formula, symmetry, functional, result
MgBaAsH, "P3m1, no. 156", PBEsol, second-order elastic constant C13 24.30 GPa; second-order elastic constant C33 36.69 GPa; second-order elastic constant C44 36.37 GPa; Poisson's ratio (Hill) 0.216; longitudinal sound velocity vl (polycrystalline) 4.135 km/s; transverse elastic wave velocity in the polycrystal 2.489 km/s
PtCuAl2, I4/mmm, PBEsol, second-order elastic constant C13 167.6 GPa; second-order elastic constant C33 171.9 GPa; second-order elastic constant C44 97.26 GPa; Drude plasma energy ħω_p averaged over directions 7.289 eV; ab-plane unscreened plasma frequency 7.246 eV; intraband plasma frequency ωp (E ∥ c) 7.375 eV
Mg3Zn4Se7, R3m, PBEsol, second-order elastic constant C13 35.79 GPa; second-order elastic constant C33 101.0 GPa; second-order elastic constant C44 15.99 GPa; Poisson's ratio (Hill) 0.337; longitudinal sound velocity vl (polycrystalline) 4.365 km/s; transverse elastic wave velocity in the polycrystal 2.167 km/s
Ga4InP3As2, "I-4m2, no. 119", PBEsol, second-order elastic constant C13 54.42 GPa; second-order elastic constant C33 116.7 GPa; second-order elastic constant C44 53.29 GPa; Poisson's ratio (Hill) 0.258; HV (empirical estimate) 6.497 GPa; longitudinal sound velocity vl (polycrystalline) 5.250 km/s
AlGaBa2, "R3m, no. 160", PBEsol, second-order elastic constant C13 3.41 GPa; second-order elastic constant C33 27.86 GPa; second-order elastic constant C44 2.77 GPa; Drude plasma energy ħω_p averaged over directions 1.640 eV; intraband plasma frequency ωp (E ∥ c) 1.697 eV; orientation-averaged ρλ product 59.79 10⁻¹⁶ Ω m²
CdPb3S2Se2, "R3m, no. 160", PBEsol, second-order elastic constant C13 48.36 GPa; second-order elastic constant C33 85.98 GPa; second-order elastic constant C44 33.10 GPa; Poisson's ratio (Hill) 0.323; longitudinal sound velocity vl (polycrystalline) 3.474 km/s; transverse elastic wave velocity in the polycrystal 1.778 km/s
LaScSe2, P4/mmm, PBEsol, second-order elastic constant C13 19.53 GPa; second-order elastic constant C33 200.3 GPa; second-order elastic constant C44 11.90 GPa; Drude plasma energy ħω_p averaged over directions 5.218 eV; ab-plane unscreened plasma frequency 5.200 eV; intraband plasma frequency ωp (E ∥ c) 5.253 eV
BeNaAs, "P4/nmm, no. 129", HSE06, second-order elastic constant C13 22.29 GPa; second-order elastic constant C33 71.20 GPa; second-order elastic constant C44 32.01 GPa; Poisson's ratio (Hill) 0.219; longitudinal sound velocity vl (polycrystalline) 5.224 km/s; transverse elastic wave velocity in the polycrystal 3.132 km/s
SnZnCdSe4, "I-4, no. 82", PBEsol, second-order elastic constant C13 26.72 GPa; second-order elastic constant C33 48.96 GPa; second-order elastic constant C44 25.91 GPa; Poisson's ratio (Hill) 0.270; longitudinal sound velocity vl (polycrystalline) 3.250 km/s; transverse elastic wave velocity in the polycrystal 1.824 km/s
GaNbBr6, "R-3, no. 148", PBEsol, second-order elastic constant C13 7.97 GPa; second-order elastic constant C33 25.60 GPa; second-order elastic constant C44 11.93 GPa; Poisson's ratio (Hill) 0.221; longitudinal sound velocity vl (polycrystalline) 2.313 km/s; transverse elastic wave velocity in the polycrystal 1.385 km/s
ZrCuAl2, P4/mmm, PBEsol, second-order elastic constant C13 79.17 GPa; second-order elastic constant C33 198.0 GPa; second-order elastic constant C44 96.10 GPa; Poisson's ratio (Hill) 0.235; longitudinal sound velocity vl (polycrystalline) 6.404 km/s; transverse elastic wave velocity in the polycrystal 3.771 km/s
CdMg3Se2Te2, "R3m, no. 160", PBEsol, second-order elastic constant C13 29.16 GPa; second-order elastic constant C33 68.65 GPa; second-order elastic constant C44 11.37 GPa; Poisson's ratio (Hill) 0.356; longitudinal sound velocity vl (polycrystalline) 3.798 km/s; transverse elastic wave velocity in the polycrystal 1.797 km/s
CaSr2Se3, "P-3m1, no. 164", SOGGA, second-order elastic constant C13 32.90 GPa; second-order elastic constant C33 78.42 GPa; second-order elastic constant C44 39.87 GPa; Poisson's ratio (Hill) 0.236; longitudinal sound velocity vl (polycrystalline) 4.465 km/s; transverse elastic wave velocity in the polycrystal 2.624 km/s
ZnCd2MgSe4, "R3m, no. 160", HSE03, second-order elastic constant C13 33.96 GPa; second-order elastic constant C33 89.25 GPa; second-order elastic constant C44 15.88 GPa; Poisson's ratio (Hill) 0.339; longitudinal sound velocity vl (polycrystalline) 3.952 km/s; transverse elastic wave velocity in the polycrystal 1.950 km/s
Zn2AgLa, "R3m, no. 160", PBEsol, second-order elastic constant C13 56.83 GPa; second-order elastic constant C33 69.14 GPa; second-order elastic constant C44 18.94 GPa; Drude plasma energy ħω_p averaged over directions 4.300 eV; ab-plane unscreened plasma frequency 4.910 eV; intraband plasma frequency ωp (E ∥ c) 2.692 eV
LiTiNO, P-6m2, PBEsol, second-order elastic constant C13 67.24 GPa; second-order elastic constant C44 118.5 GPa; Poisson's ratio (Hill) 0.326
IrCu2, P-3m1, PBEsol, second-order elastic constant C13 138.2 GPa; second-order elastic constant C33 360.4 GPa; second-order elastic constant C44 76.11 GPa; Drude plasma energy ħω_p averaged over directions 6.648 eV; ab-plane unscreened plasma frequency 6.956 eV; intraband plasma frequency ωp (E ∥ c) 5.986 eV
Ag3AuNi2, "P4/mmm, no. 123", PBEsol, second-order elastic constant C13 142.7 GPa; second-order elastic constant C33 168.8 GPa; second-order elastic constant C44 67.92 GPa; maximum spin magnetic moment on a single atom 0.184 Bohr magnetons; Poisson's ratio (Hill) 0.375; longitudinal sound velocity vl (polycrystalline) 4.178 km/s
AuIr2Ti, "P4/mmm, no. 123", PBEsol, second-order elastic constant C13 213.8 GPa; second-order elastic constant C33 405.3 GPa; second-order elastic constant C44 173.3 GPa; Drude plasma energy ħω_p averaged over directions 4.532 eV; ab-plane unscreened plasma frequency 4.708 eV; intraband plasma frequency ωp (E ∥ c) 4.156 eV
CdBaOPo, "P6_3mc, no. 186", vdW-DF2, second-order elastic constant C13 22.09 GPa; second-order elastic constant C33 49.07 GPa; second-order elastic constant C44 15.44 GPa; Poisson's ratio (Hill) 0.310; longitudinal sound velocity vl (polycrystalline) 3.064 km/s; transverse elastic wave velocity in the polycrystal 1.608 km/s
Li2RbPBr6, "R-3, no. 148", optB88-vdW, second-order elastic constant C13 10.03 GPa; second-order elastic constant C33 22.62 GPa; second-order elastic constant C44 6.53 GPa; Poisson's ratio (Hill) 0.287; longitudinal sound velocity vl (polycrystalline) 2.978 km/s; transverse elastic wave velocity in the polycrystal 1.629 km/s
CdY2La, "P4/mmm, no. 123", PBEsol, second-order elastic constant C13 34.93 GPa; second-order elastic constant C33 39.89 GPa; second-order elastic constant C44 40.04 GPa; Drude plasma energy ħω_p averaged over directions 3.504 eV; ab-plane unscreened plasma frequency 3.702 eV; intraband plasma frequency ωp (E ∥ c) 3.071 eV
Mg2Cd3ZnSe6, P-4m2, PBEsol, second-order elastic constant C13 45.50 GPa; second-order elastic constant C33 65.02 GPa; second-order elastic constant C44 23.29 GPa; Poisson's ratio (Hill) 0.356; longitudinal sound velocity vl (polycrystalline) 3.917 km/s; transverse elastic wave velocity in the polycrystal 1.854 km/s
CdInAsS, R3m, r2SCAN, second-order elastic constant C13 36.36 GPa; second-order elastic constant C33 102.3 GPa; second-order elastic constant C44 19.82 GPa; Poisson's ratio (Hill) 0.323; longitudinal sound velocity vl (polycrystalline) 4.184 km/s; transverse elastic wave velocity in the polycrystal 2.142 km/s